First-principles data

When Rb2SmSc2SbO8 (P-1) is calculated with r²SCAN+rVV10, the formation energy is -2.82 eV per atom.